Simulation summary

## α-cristobalite SiO2(101) with 4.9 NH2 per nm², Si atom (in Cl5Si2; bonded to 3 Cl and Si) of the adsorbed product of the step N-H* + Si2Cl6 → N-Si(SiCl3)Cl2* + HCl (SiCl3 = trichlorosilyl), coverage 0.61 per nm²
PBEsol ΔSCF on r2SCAN+rVV10 geometries results
remark: not checked against measurements; one of several forms of this termination; the surface is metastable, as it has a lower form; the product may have lower forms
Si 2p3/2 binding energy shift relative to Si bonded to 3 Cl and Si in gas-phase Si₂Cl₆: -1.70 eV

## SiCl₃–H bond-breaking step SiHCl₃* → SiCl₃* + H* on Si-terminated NiSi₂(111) with 7.8 CO nm⁻² preadsorbed, cell cross-section 1.15 nm^2
rev-vdW-DF2 results
remark: this method missed its lab check on clean surfaces' barriers; the layer has a lower arrangement that the search missed; counts from the reactant's rearranged layer; the top may be too high, as its layer is in a higher form than the reactant's; the layer is metastable; only an estimate, as no saddle converged; it binds differently on the clean surface
transition-state destabilisation relative to the clean surface, both energies referenced to the gas (positive = less stable): 1.19 eV

## antipolar Pbca-ZrO₂ with 3.12% of the host cations replaced by barium and 3.12% by molybdenum, σ = 0, single SQS configuration, Zr₃₀BaMoO₆₄
DFT-LDA results
remark: not checked against measurements
relative energy (polar Pca2_1 phase = 0): -18.8 meV per formula unit

## (2×1) Ge(100) with one fluorine atom chemisorbed on each atom of the surface dimers, etch step (*Ge)GeF3 + HCl(g) → *GeH + GeClF3(g) (HCl breaking the last Ge-Ge back bond; once the site has reacted with 2 F2), supercell cross-section 1.28 nm²
HSE06-D3(BJ)//r2SCAN+rVV10 with a ωB97M-V cluster correction results
remark: r2SCAN+rVV10 missed its lab check on barriers; a better way to the gas may need less; other bonds change too
overall activation barrier including desorption (largest uphill energy difference from any state to a later one): 1.94 eV

## NH₃* → NH₂* + H* on EtCp-precovered Rh(211) (1.7 EtCp/nm²), cell cross-section 1.78 nm^2
r2SCAN+rVV10//rev-vdW-DF2 results
remark: the same calculation in rev-vdW-DF2 missed its lab check on clean surfaces' barriers; any barrier to entering the layer is left out; the slab's lower magnetic state isn't used
energy of the activated complex relative to the reactant in the gas phase: -0.17 eV

## 4H-SiC in P63mc, B on C's site next to a vacancy of C, on the quasi-cubic site of C and the quasi-cubic site of C, net spin 0 μB at charge +1 and 1 μB at charge 0
DD-r2SCAN results
remark: such barriers missed their lab check, and real ones can be far lower
Marcus activation energy for electron capture by the defect in charge state +1: 0.29 eV
classical barrier for hole capture at charge state 0 (configuration-coordinate diagram): 1.07 eV
hole capture barrier from Marcus theory (initial charge state 0): 0.83 eV

## ordered GeSe₀.₇₅S₀.₂₅ in P1̄, sodium interstitial, ordered structure, atoms exchanged with the bulk elements
HSE06 hybrid DFT results
remark: a lower state may be missing; not checked against measurements
defect formation energy at mid-gap: 0.28 eV
favored charge state for the Fermi level at the gap center: 1 e
formation energy at the VBM for charge state +1: -0.45 eV

## amorphous multicomponent oxide with In, Ga and Zn cations in a mole ratio of 2:1:3, O atom (bonded to 3 In and 1 Zn; to 2 In and 2 Zn without the defect; 2.79 Å from the defect) at an O vacancy with one H 3.6 Å away (charge -1; as H on metal; the missing O was bonded to 1 In, 2 Ga and 1 Zn; the metals nearest to the vacant site are Ga at 1.3 Å, In at 1.7 Å, Zn at 2.7 Å, Ga at 3.1 Å and Zn at 3.3 Å)
LAK on r2SCAN geometries results
remark: such values missed their lab check; a learned potential made the glass; metals trap two of the electrons, and in HSE06 such forms are almost never as stable as charge +1
C_Q (e²qQ/h) of ¹⁷O: 2.38 MHz